Formula	Symmetry	Case	Method	Result
Na2Ti2O5	C2/m, #12	-	HSE	calculated smallest direct gap 4.892 eV
Sr2P2O7	C2/m, #12	shear strain of +2.25% between the [001] and [010] directions	TASK	calculated smallest direct gap 8.207 eV
MgAl4As4Se	R3m, #160	-	GW (G0W0@r2SCAN)	calculated smallest direct gap 2.842 eV
K5H4F	R-3m, #166	shear strain of +2.4% between the [0001] and [11-20] directions	HSE	calculated smallest direct gap 4.744 eV; strain energy E_s 0.507 meV atom⁻¹; τ 0.308 GPa
CaAuO2	C2/m	-	WC	calculated smallest direct gap 1.553 eV
RbNaTeCl6	P312, #149	under uniaxial strain of -3.6% in the [1-100] direction	DD-RSH-CAM	calculated smallest direct gap 5.508 eV
BaWS4	I41/a	-	PBE0+SOC	calculated smallest direct gap 3.149 eV; G_H 5.88 GPa; Young's modulus (Voigt–Reuss–Hill average) 16.56 GPa; elastic stiffness c11 47.74 GPa; elastic stiffness c12 24.61 GPa; elastic stiffness c13 21.74 GPa
ordered Rb0.8K0.2H	R-3m, #166	-	r2SCAN50	calculated smallest direct gap 6.456 eV